Simulation summary

| Compound | Method | Remark | Result |
|---|---|---|---|
| B1 LiF(100)/orthorhombic AlO$_2$H(100) interface | r2SCAN+rVV10 | - | work of separation 0.446 J/m²; shortest distance across 2.09 Å; interface dipole 0.134 eV |
| monoclinic Nb$_6$C$_5$(021)/tetragonal MgF$_2$(101) interface | r2SCAN+rVV10 | this method failed a lab check: work of separation | work of separation 1.19 J/m² |
| P-3m1 MgBr2(0001) on F-43m AlAs(110) | r2SCAN+rVV10 | - | work of separation 0.172 J/m²; shortest distance across 3.73 Å; interface dipole -0.0832 eV |
| Fm-3m PbF2(110) on P4/nmm BiOI(001) | r2SCAN+rVV10 | - | work of separation 0.216 J/m²; shortest distance across 3.41 Å; interface dipole 0.0597 eV |
| cubic ScS(100)/body-centered cubic Na(100) interface | r2SCAN+rVV10 | - | work of separation 0.462 J/m²; shortest distance across 2.80 Å; contact potential 0.0290 eV |
| face-centered cubic Pt(100)/cubic PbTiO$_3$(100) interface | r2SCAN+rVV10 | this method failed a lab check: work of separation | work of separation 1.95 J/m² |
| cubic KBr(100)/monoclinic HfO$_2$(11$\bar{1}$) interface | r2SCAN+rVV10 | - | work of separation 0.431 J/m²; shortest distance across 2.60 Å; interface dipole -0.800 eV |
| corundum-type Mg$_4$Nb$_2$O$_9$(0001)/high-temperature hexagonal BaAl$_2$O$_4$(0001) interface | r2SCAN+rVV10 | - | work of separation 2.69 J/m²; shortest distance across 2.10 Å; interface dipole -0.677 eV |
| orthorhombic BiInO$_3$(010)/orthorhombic Zn$_2$SnO$_4$(010) [spinel (110)] interface | r2SCAN+rVV10 | - | work of separation 1.81 J/m²; shortest distance across 1.99 Å; interface dipole -0.409 eV |
| tetragonal YPO$_4$(110)/cubic PbS(100) interface | r2SCAN+rVV10 | - | work of separation 0.389 J/m²; shortest distance across 2.70 Å; interface dipole 0.395 eV |
| cubic CaS(100)/PbFCl-type LaSF(001) interface | r2SCAN+rVV10 | - | work of separation 1.17 J/m²; shortest distance across 2.69 Å; interface dipole -1.24 eV |
| Pm-3m SrTiO3(110) on R-3m SrCN2(01-12) | r2SCAN+rVV10 | - | work of separation 1.31 J/m²; shortest distance across 2.21 Å; interface dipole 1.48 eV |
| cubic CaS(100)/rhombohedral La$_2$GeI$_2$(0001) interface | r2SCAN+rVV10 | - | work of separation 0.260 J/m²; shortest distance across 3.46 Å; interface dipole 0.280 eV |
| hexagonal NbSe$_2$(0001)/orthorhombic NiGe(001) interface | r2SCAN+rVV10 | - | work of separation 1.26 J/m²; shortest distance across 2.42 Å; contact potential 1.16 eV |
| cubic NaCl(100)/hexagonal MnTe(10$\bar{1}$0) interface, coincidence cell 2 | r2SCAN+rVV10 | - | work of separation 0.210 J/m²; shortest distance across 3.25 Å; interface dipole -0.0560 eV |
| Fm-3m YH2(111) on F-43m ZnS(111)A, fit 2 | r2SCAN+rVV10 | this method failed a lab check: work of separation | work of separation 1.16 J/m² |